Computed values

| Crystal | Symmetry | Case | Method | Remark | Result |
|---|---|---|---|---|---|
| Ta₂CTe₂ | R3̄m | - | rVV10 | - | ΔEf -0.40 eV per atom |
| AlIn₃N₂PAs | P1 | - | HSE06 | - | computed energy band gap 0.92 eV |
| body-centered tetragonal In | - | ε_biax = +3% in the (100) plane, all other strains zero | rev-vdW-DF2 | doubtful | strain energy per atom 11.70 meV atom⁻¹ |
| Co3NiSi4 | R3 | - | PET-OMat-S (machine-learned potential) | - | ΔEf -0.57 eV per atom |